Simulation summary

B2GP-PLYP-D3(BJ)//ωB97X-D3(BJ) gives the I⁺ + Re + 2e⁻ channel in the electron ionization of gas-phase ReI (remark: not checked against measurements; includes a large, rough spin-orbit shift; a ground state's spin is unsure) a thermochemical threshold energy at 0 K of 12.23 eV. CCSD(T)//ωB97X-D3(BJ) gives the ionizing electron–BF<sub>2</sub>(NH<sub>2</sub>) collision producing BF<sub>2</sub> + NH<sub>2</sub>⁺ + 2e in the gas phase (remark: not checked against measurements) a thermochemical threshold energy at 0 K of 16.93 eV.